Calculated properties

C<sub>6</sub>H<sub>5</sub>Cl<sub>2</sub>NO in P2<sub>1</sub>/c
functional: r2SCAN+rVV10
formation energy relative to the convex hull: 239 meV atom⁻¹
E<sub>coh</sub> per atom: 4.81 eV atom⁻¹
mass per unit volume: 1.71 g/cm3

Ti4InGaC2 in P-6m2
functional: DFT (r2SCAN)
shear elastic modulus: 113 GPa
modulus of elasticity in tension: 268 GPa
negative ratio of transverse to axial strain: 0.19
mass per unit volume: 5.80 g/cm3
bulk modulus −V(∂P/∂V): 144 GPa
elastic anisotropy (universal index): 0.05

double perovskite MoCoBa<sub>2</sub>O<sub>6</sub>
functional: r2SCAN+U
barium electric field gradient (V<sub>zz</sub>): 0.28 ×10²¹ V/m²
η of the EFG at Ba: 0.00
Ba quadrupolar coupling constant C<sub>Q</sub> (absolute value): 1.58 MHz
highest nuclear quadrupole resonance frequency of barium: 0.791 MHz
cobalt electric field gradient (V<sub>zz</sub>): 9.69 ×10²¹ V/m²
η of the EFG at Co: 0.00

La<sub>3</sub>Ni<sub>8</sub>Al in R3m
functional: DFT (r2SCAN)
bare plasma frequency ω<sub>pl</sub>: 2.27 eV
root-mean-square Fermi velocity: 2.30 ×10⁵ m/s
product of resistivity and mean free path: 23.4 ×10⁻¹⁶ Ω m²
smallest principal plasma frequency: 1.72 eV
largest intraband plasma frequency: 2.50 eV
resistivity scaling figure of merit ρλ for the best axis: 19.6 ×10⁻¹⁶ Ω m²

CsSrSbSe<sub>4</sub> in P2<sub>1</sub>/m
functional: r2SCAN+rVV10
number of electrons in occupied 5p states per Cs atom: 6.0
mean energy of the filled cesium 5p states measured from the valence band edge: -7.78 eV
number of electrons in occupied 5s states per Sb atom: 1.4
mean energy of the filled antimony 5s states measured from the valence band edge: -10.27 eV
number of electrons in occupied 5p states per Sb atom: 2.7
number of electrons in occupied 4p states per Se atom: 4.8

Mg<sub>2</sub>Rh<sub>4</sub>GaSn in P4/mmm
functional: DFT (r2SCAN)
ε<sub>2</sub>^inter(3 eV): 11
ε<sub>2</sub>^inter(5 eV): 10

SrPdPtSn2 in I-4m2
functional: DFT (r2SCAN)
mean Bader charge on strontium atoms: 1.46 e
mean Bader charge on palladium atoms: -0.70 e
mean Bader charge on platinum atoms: -1.16 e
mean Bader charge on tin atoms: 0.21 e

K<sub>7</sub>NbAs<sub>4</sub> in Pmn2<sub>1</sub>
functional: r2SCAN with spin–orbit coupling
valence-band spin splitting: 12 meV
linear-in-k valence-band spin-splitting parameter: 0.11 eV Å
spin-orbit-induced spin splitting in the conduction band: 0.00 meV

Mg<sub>2</sub>Hg<sub>2</sub>SF<sub>6</sub> in Fd-3m
functional: DFT (r2SCAN)
cell volume per atom: 13.9 A^3/atom

SrMg11Au in C2/m
functional: DFT (r2SCAN)
minimum Mg–Au interatomic distance: 2.85 angstrom
nearest-neighbour Mg–Mg distance: 2.89 angstrom
minimum Sr–Mg interatomic distance: 3.64 angstrom

BaSrGe<sub>3</sub> in Cmcm
functional: DFT (r2SCAN)
colour parameter L*: 68
CIE 1976 a* coordinate: 5
CIELAB b*: -1
CIELAB chroma: 5

Ir2PtB2 in I4/mmm
functional: DFT (r2SCAN)
colour parameter L*: 83
CIE 1976 a* coordinate: -1
CIELAB b*: 9
CIELAB chroma: 9

Ti<sub>4</sub>RhIr in P4/mmm, Ir-193 Mossbauer data
functional: DFT (r2SCAN)
Ir Mössbauer isomer shift with respect to iridium metal: 1.42 mm/s

Mg<sub>7</sub>NiSi<sub>4</sub>O<sub>16</sub> in P-1
functional: r2SCAN+U
cell volume per atom: 10.3 A^3/atom

Ba<sub>2</sub>Ag<sub>2</sub>SbP in P-6m2
functional: r2SCAN+rVV10
E<sub>f</sub>: -0.88 eV atom⁻¹

AcCr4Se8 in R-3m
functional: r2SCAN+rVV10
actinium electric field gradient (V<sub>zz</sub>): -21.0 ×10²¹ V/m²
η of the EFG at Ac: 0.00